Calculated properties

HSE06@PBE run on Ge3N4 in P31c, -0.5% biaxial strain parallel to (0001) finished: calculated band gap = 4.10 eV
r2SCAN+rVV10 run on YAlBN3 in Cmcm finished: mean electron mass = 0.48 m_e
GGA-PBEsol run on In3P2Sb in I-4m2 finished: elastic constant C44 = 33.78 GPa, Poisson's ratio (Hill average) = 0.300, Vickers hardness (empirical estimate) = 3.952 GPa, longitudinal speed of sound in a polycrystal = 4.205 km/s, transverse speed of sound in a polycrystal = 2.249 km/s, elastic Debye temperature = 245.6 K
WC run on Hf3Zr2N5 in R-3m finished: density of states within about 0.2 eV of the Fermi level = 0.333 states/eV per atom
LDA run on PbSi4CGe4 in Imm2, +2% biaxial strain in the (001) plane finished: calculated band gap = 0.00 eV
r²SCAN run on CsFeZrF7 in Cmcm finished: largest spin moment on one atom = 3.730 μB
PBE0 run on SnSi5 in P3m1, under biaxial strain of +1% in the (0001) plane, other dimensions fixed finished: calculated band gap = 1.57 eV
GGA-PBEsol run on MnP-type PtGe in Pnma, -3.6% biaxial strain parallel to (001) finished: longest distance from Ge to its first shell of neighbours = 2.681 Å, strain normal to the (001) plane = 4.326 %